| Crystal | Case | Theory | Remark | Result |
|---|---|---|---|---|
| dehydrated amorphous SiO2 with strained, exposed Si sites and 1.4 free OH/nm² | C atom (bonded to 3 H and N; one of 2 alike) of intact adsorbed SiMe3(NMe2), coverage = 0.69/nm2 | r2SCAN ΔSCF on r2SCAN+rVV10 geometries | not checked against measurements; one small patch, and a learned potential made the glass; the surface is metastable, as it has a lower form | C 1s binding energy shift vs. C bound to 3 H and N in gas-phase DMATMS 0.77 eV; initial-state term of the carbon 1s core-level shift (CLS), taking carbon bonded to 3 H and N in an isolated (CH₃)₃SiN(CH₃)₂ molecule as zero 1.60 eV; final-state (relaxation) part of the C 1s binding-energy shift vs C bound to 3 H and one N in gaseous (dimethylamino)trimethylsilane -0.83 eV |
| pristine Ru(0001) | C atom (bonded to 3 H and Si; one of 3 alike) of intact adsorbed SiMe3(NEt2), coverage = 0.99/nm2 | r2SCAN ΔSCF on r2SCAN+rVV10 geometries | not checked against measurements; the hole is probably overscreened in this small cell; a charge-transfer final state, so the main line may lie higher | core-level C 1s binding-energy shift (relative to C bonded to 3 H and Si in gaseous SiMe3(NEt2), after adding the adsorbate-free surface's work function) 0.64 eV; final-state (screening) part of the C 1s shift (relative to C bonded to 3 H and Si in gaseous SiMe3(NEt2), after adding the adsorbate-free surface's work function) -1.31 eV |
| monoclinic hafnia | C–S defect pair (CO–SO), charge 0, on the O site with 3 Hf at 2.04 to 2.14 Å and the O site with 4 Hf at 2.14 to 2.25 Å, atom: C with 1 S at 1.82 Å and 4 Hf at 2.18 to 2.62 Å, part of the defect | PBEsol ΔSCF on r2SCAN geometries | such values missed their lab check | C 1s XPS chemical shift vs. interstitial C (q = +4) -9.43 eV |
| pristine Mo(110) | C atom (in C12H11Mo; bonded to H and 2 C, and to 2 Mo of the surface) of reacted Mo(C6H6)2 (split into C12H11Mo (on Mo) and H (on Mo)), coverage = 0.89/nm2 | RPBE ΔSCF on r2SCAN+rVV10 geometries | not checked against measurements; other products may be lower | core-level C 1s binding-energy shift (relative to C bonded to H, 2 C and Mo in gaseous Mo(C6H6)2, after adding the adsorbate-free surface's work function) -0.98 eV |
| silicon | C–F defect pair (C_Si–F_i), charge -1, atom: C with 4 Si at 1.97 to 2.07 Å and 1 F at 2.46 Å, part of the defect | HSE06 ΔSCF on r2SCAN geometries | such values missed their lab check; one k-point can split like atoms by about 0.3 eV | C 1s core-level binding energy shift relative to substitutional C on the Si site in charge state 0 -0.72 eV |
| F-terminated amorphous Al2O3 (7.2 F nm⁻²) | C atom (bonded to 2 O and C) of intact adsorbed acetic acid, coverage = 0.90/nm2 | HSE06 ΔSCF on r2SCAN+rVV10 geometries | not checked against measurements; one small patch, and a learned potential made the glass; the surface is metastable, as it has a lower form; less sure, as electrons probably drifted into a level that the hole pulls down | C 1s XPS chemical shift referenced to the C atom bonded to C and 2 O in the free AcOH molecule 1.57 eV |